Computed values

ωB97X-D3(BJ) run on gaseous WCl5(NiPr2)⁻, doublet, anion of: pentachloro(diisopropylamido)tungsten finished: minimum W–Cl distance between central atom and ligand = 2.354 Å, center-to-ligand d_max(W–Cl) = 2.412 Å, distance between W and N = 1.945 Å, smallest chlorine–tungsten–chlorine angle = 87 deg, largest ∠Cl–W–Cl = 177 deg, min ∠Cl-W-N = 91 deg